CaMg6Ga2 [C2/m]; r2SCAN meta-GGA; computed band gap 0.0 eV
orthorhombic Cu3Ca2 [Cmce]; r2SCAN meta-GGA; volume 20 Å³ per atom
BaBi2O6 [P-31m]; HSE06 hybrid DFT; computed least direct gap 2.89 eV [experiment: optical gap = 1.93 eV (diffuse reflectance)]
tetragonal Cr2V3 [I4/mmm]; r2SCAN meta-GGA; largest atomic moment 1.31 μB; magnetisation 0.17 T; size of the spin polarisation at Fermi level 46 %
tetragonal Fe8Mn [I4/mmm]; r2SCAN meta-GGA; energy of formation 0.0 eV per atom
rhombohedral Pt2RbSe3 [R-3m]; HSE06 hybrid DFT; computed least direct gap 1.68 eV; computed band gap with spin-orbit coupling 1.53 eV
hexagonal Ga2Ni3Tm [P6/mmm]; r2SCAN meta-GGA; density 9.33 g/cm³; energy above competing phases 10 meV/atom; states at Fermi level 0.44 per eV per atom
trigonal In2Ti2C [P-3m1], spin polarisation off; r2SCAN meta-GGA; energy of formation -0.6 eV per atom